Calculated properties

r²SCAN+rVV10 run on hydrogen-passivated Si(100)-2×1 surface with one H bonded to each dimer Si atom, reaction Si-H* + SiH(NMe2)3 → Si-NMe2* + SiH2(NMe2)2 (ligand's swap with surface hydrogen), lateral cell size 1.18 nm² (remark: not checked against measurements) finished: adsorption energy prior to reaction (negative values indicate binding) = -0.57 eV, reaction energy after byproduct desorption, relative to the separated reactants = 0.14 eV, energy of reaction with all products still adsorbed, relative to the isolated reactants = -0.21 eV, energy of desorption of the volatile reaction product = 0.36 eV
PBEsol on HSE06 geometries run on 4H-silicon carbide (P63mc), chlorine-for-carbon substitution paired with a boron-for-carbon substitution, 4H polytype, charge +1, spin 1/2, on the hexagonal site of C and the quasi-cubic site of C, about Cs symmetry, nucleus: Cl with 4 Si at 2.24 to 2.49 Å, part of the defect, 2.49 Å from the atom with the most spin finished: ³⁵Cl quadrupole coupling constant = 11.0 MHz, integrated spin magnetization in the atom's Voronoi volume = 0.016 electrons
r²SCAN run on Al vacancy near the SiO2/polar-Al0.25Ga0.75N interfaces, 5.8 Å into the Al0.25Ga0.75N from interface 1, the metal face, (0001), of Al0.25Ga0.75N against SiO2, site bonded to 4 N (remark: one site in one model; a metastable level in HSE06; a broken-symmetry spin state; the same calculation in HSE06 missed its lab check) finished: (+1/0) charge transition level above the VBM of Al0.25Ga0.75N = 0.26 eV
HSE06 on r²SCAN geometries run on amorphous Ga-Zn oxide (Ga:Zn = 5:1), O atom (neighbours Ga at 1.82 Å (which has 4 O), Ga at 1.85 Å (3 O), Ga at 1.86 Å (5 O); 2.46 Å from the defect) at an O vacancy holding one H (charge -1; as H on metal; the missing O was bonded to 3 Ga; nearest metals Ga at 1.5 Å, Ga at 1.5 Å, Ga at 1.8 Å, Ga at 3.3 Å and Ga at 3.5 Å) (remark: such values missed their lab check; a learned potential made the glass; metals trap two of the electrons; the sign means little, as η is near 1) finished: NQCC C_Q for ¹⁷O = 4.86 MHz, EFG asymmetry parameter η = 0.90
ωB97M-V/C-PCM//B3LYP-D4 run on the aqueous cleavage of the Si-O bond of Si(OH)2-O in the ring Si(OH)2O(SiH2O)3 (a cluster model of SiO2) by two HF, 3 further explicit waters, etchant at 1 mol/L, its parts already together, associative path (remark: this method missed its lab check; in ωB97M-V/SMD it lies below a neighboring minimum, so is no barrier from that side) finished: relative Gibbs energy of TS2 (hydrogen transfer, 25 °C, separated reactants as zero) = 32.5 kJ/mol
rev-vdW-DF2 run on a 5-atom Mn cluster on hydroxylated monoclinic HfO2(-111), with 2.3 terminal OH and 2.3 bridging OH per nm², lowest form found, unreacted with the surface (remark: the same calculation in r2SCAN+rVV10 missed its lab check; rests on an intact structure that is metastable against reacting with the surface) finished: cluster binding energy per atom vs. separated adatoms on the surface (positive = bound) = 0.97 eV, average binding energy per atom of the supported cluster, free-atom reference (positive = bound) = 2.05 eV, energy to split into supported clusters of 3 and 2 atoms = 1.76 eV
HSE06 run on alpha-germanium selenide (Pnma), cerium-for-germanium substitution (remark: a further charge may be stable; not checked against measurements) finished: maximum stable charge state = 1 e, lowest stable charge state = 0.00 e
r²SCAN run on tetragonal (P42/nmc) ZrO2 co-doped with Y on 12.5% and Ge on 6.25% of the cation sites, with compensating vacancies on 3.12% of the O sites, σ = 0, single SQS configuration, Zr26Y4Ge2O62 (remark: the same calculation in r2SCAN+rVV10 missed its lab check; the polar phase is strongly distorted) finished: energy difference from the polar Pca2_1 phase, E − E(Pca2_1) = -45.5 meV per formula unit
LAK on r²SCAN geometries run on amorphous In-Ga-Zn-O (In:Ga:Zn = 4:1:1), Ga atom (bonded to 4 O; 2.97 Å from the defect) at interstitial H (charge -1; as H on metal; nearest metals In at 1.8 Å, Zn at 2.0 Å, In at 2.6 Å, Ga at 3.0 Å and Ga at 3.2 Å) (remark: such values missed their lab check; a learned potential made the glass; usually not the lowest form at this charge) finished: C_Q(⁷¹Ga) = 13.8 MHz
HSE06-D3(BJ) on r²SCAN+rVV10 geometries run on lone H2 molecule on free-standing monolayer 1H-MoS2 with one Mo and its full shell of six S neighbours removed (remark: r2SCAN+rVV10 missed its lab check on the few such cases measured; the molecule can also react with the sheet) finished: E(physisorbed system) − E(clean surface) − E(free adsorbate) = -0.091 eV
HSE06 run on B-Nb2O5 (C2/c), interstitial F, with the pure elements as reservoirs (remark: a lower state may be missing; the guest may have taken a host atom's site; not checked against measurements) finished: defect formation energy with EF halfway between the VBM and CBM = 0.02 eV, lowest-formation-energy charge state at midgap = 1 e, ΔEf(q = +4) with the Fermi energy at the VBM = -6.51 eV, ΔEf(q = +2) with the Fermi energy at the VBM = -4.03 eV, ΔEf(q = +1) with the Fermi energy at the VBM = -2.02 eV
LAK on r²SCAN geometries run on Zn2SnO4 (P4122) with Al replacing 6.25% of the Zn atoms, i.e. 1.5×10²¹ Al atoms per cm³, neutral dopant in a periodic supercell, site coordinated by 6 O, undoped r2SCAN lattice parameters, site symmetry 2, without SOC (remark: the same calculation in HSE06 missed its lab check) finished: Fermi energy measured from the top of the valence band = 3.606 eV, optical band gap widening = 1.338 eV, m*_opt (electrons) = 0.476 m_0, ħω_p = 2.11 eV
HSE06 run on low quartz (silica), hydrogen in an interstitial position paired with a fluorine-for-oxygen substitution, spin magnetic moments of 1 and 0 μB in charge states -1 and -2, respectively (remark: it has rearranged away from the named sites; one charge is never the lowest (negative U); the pair isn't bound at some charges; such energies were too low in their lab check) finished: vertical photoionisation energy for electron release from charge state -2 = 3.31 eV, vertical emission energy for recombination of a valence band hole with the defect in charge state -2 = 4.52 eV
r²SCAN run on a-In-Zn-O (cation ratio In:Zn = 1:2), O atom (bonded to 4 Zn at 1.94 to 2.25 Å), defect-free quenched configuration #4 (remark: such values missed their lab check; a learned potential made the glass) finished: NQCC C_Q for ¹⁷O = 2.37 MHz, EFG asymmetry parameter η = 0.65
PBE0-D3(BJ)/SMD//B3LYP-D4 run on the aqueous cleavage of the Si-N bond of SiF3-NHSiH3 (a cluster model of silicon nitride) by HF, 4 further explicit waters, etchant at 1 mol/L, associative path (remark: this method missed its lab check; ωB97M-V's Si-N barriers are far below those from measured etch rates) finished: ΔG‡ at 25 °C (maximum rise in G from the reactants or any prior minimum) = 40.8 kJ/mol, per-bond log10 TST rate (rate in s⁻¹) for 1 M etchant at T = 25 °C = 5.6
DD-PBE0 run on one F atom replacing one O atom in amorphous Ga-Zn oxide (Ga:Zn atomic ratio 1:1), at an O site with original bond lengths of 1.80 and 1.83 Å (Ga–O) and 1.95 Å (Zn–O) (remark: a learned potential made the glass; not checked against measurements; one site in one model) finished: Fermi level, counted upwards from the conduction band minimum, at which the ion takes two electrons and parts into a neutral O vacancy and a distant ion (charge +1) = -0.39 eV